HISS gives BaSr2BPO3 (P63mc, hexagonal) (remark: doubtful: it includes the strain energy of another functional's geometry) a ΔE_mix vs. P63/mmc Sr3BPO3 and P63/mmc Ba3BPO3 of -3.856 meV/atom.